Simulation summary

1. clean (0001) facet of Ru, tricarbonyl(trimethylenemethane)ruthenium adsorbed on a full inhibitor layer of trichloro(propyl)silane (bound by Si(nPr)Cl3 → SiC3H7Cl* + 2 Cl*; 1.3 per nm²), supercell area of 1.57 nm²: rev-vdW-DF2//r²SCAN+rVV10 (remark: not checked against measurements; the inhibitors move aside, over an unknown barrier) energy change on adsorption of the intact molecule (negative if bound) -1.09 eV
2. bare W(110), MoCl5 adsorbed on a full inhibitor layer of 2,2,6,6-tetramethyl-3,5-heptanedione (enol) (bound by Hthd → C11H19O2* + ½ H2; 1.3 per nm²), 1.48 nm² cell: rev-vdW-DF2//r²SCAN+rVV10 (remark: not checked against measurements) energy change on adsorption of the intact molecule (negative if bound) -2.38 eV
3. a-Si3N4 slab terminated by NH2 (4.3 nm⁻²) and NH (4.3 nm⁻²), (2,4-dimethylpentadienyl)(ethylcyclopentadienyl)ruthenium adsorbed, supercell area of 1.16 nm²: optB88-vdW//r²SCAN+rVV10 (remark: not checked against measurements; one patch of a glass that a learned potential made; the slab has a lower form) energy change on adsorption of the intact molecule (negative if bound) -1.12 eV
4. a-SiO2 with an OH site density of 4.1 sites/nm², MoCl5 adsorbed on a full inhibitor layer of butylphosphonic acid (bound by BuPO3H2 + OH* → PC4H10O3* + H2O; 3.4 per nm²), less one molecule per cell,, supercell area of 1.45 nm²: rev-vdW-DF2//r²SCAN+rVV10 (remark: not checked against measurements; one patch of a glass that a learned potential made; the slab has a lower form) energy change on adsorption of the intact molecule (negative if bound) -1.53 eV
5. a-Al2O3 with an OH site density of 7.2 sites/nm², MoCl5 adsorbed on a full inhibitor layer of iodoethane (bound by EtI + H* → C2H5* + HI; 4.5 per nm²), supercell area of 1.11 nm²: optB88-vdW//r²SCAN+rVV10 (remark: not checked against measurements; one patch of a glass that a learned potential made; the slab has a lower form) energy change on adsorption of the intact molecule (negative if bound) -1.42 eV
6. a-HfO2 with an OH site density of 6.7 sites/nm², bis(ethylcyclopentadienyl)ruthenium adsorbed on a full inhibitor layer of acetylacetone (enol) (bound by Hacac + OH* → C5H7O2* + H2O; 3.3 per nm²), supercell area of 1.19 nm²: rev-vdW-DF2//r²SCAN+rVV10 (remark: not checked against measurements; crowded by its periodic images; one patch of a glass that a learned potential made) energy change on adsorption of the intact molecule (negative if bound) -0.73 eV
7. clean (110) facet of Mo, tricarbonyl(trimethylenemethane)ruthenium adsorbed on a full inhibitor layer of butanethiol (bound by BuSH → C4H9S* + ½ H2; 5.9 per nm²), supercell area of 1.54 nm²: rev-vdW-DF2//r²SCAN+rVV10 (remark: not checked against measurements) energy change on adsorption of the intact molecule (negative if bound) -0.30 eV
8. clean (111) facet of Cu, butyl(dimethylamino)dimethylsilane adsorbed, supercell area of 1.48 nm²: RPBE//r²SCAN+rVV10 (remark: not checked against measurements) energy change on adsorption of the intact molecule (negative if bound) 0.98 eV
9. bare TiN(100) surface, MoCl5 adsorbed on a full inhibitor layer of benzenethiol (bound by PhSH → C6H5S* + ½ H2; 2.8 per nm²), less one molecule per cell,, supercell area of 1.78 nm²: r²SCAN+rVV10 (remark: not checked against measurements; the inhibitors move aside, over an unknown barrier) energy change on adsorption of the intact molecule (negative if bound) -5.43 eV
10. a-Ta2O5 with an OH site density of 4.7 sites/nm², MoCl5 adsorbed on a full inhibitor layer of (dimethylamino)trimethylsilane (bound by SiMe3(NMe2) + H* → SiC3H9* + C2H7N; 3.9 per nm²), supercell area of 1.27 nm²: r²SCAN+rVV10 (remark: not checked against measurements; one patch of a glass that a learned potential made; the slab has a lower form) energy change on adsorption of the intact molecule (negative if bound) -0.52 eV
11. bare Co(0001), tricarbonyl(trimethylenemethane)ruthenium adsorbed on a full inhibitor layer of acetic acid (bound by AcOH → C2H3O2* + ½ H2; 6.8 per nm²), less one molecule per cell,, 1.47 nm² cell: r²SCAN+rVV10 (remark: not checked against measurements) energy change on adsorption of the intact molecule (negative if bound) -0.50 eV
12. amorphous WO3 with 4.1 OH per nm² (a model of tungsten's native oxide), RuO4 adsorbed, 1.46 nm² cell: HSE06-D3(BJ)//r²SCAN+rVV10 (remark: not checked against measurements; one patch of a glass that a learned potential made) energy change on adsorption of the intact molecule (negative if bound) -0.58 eV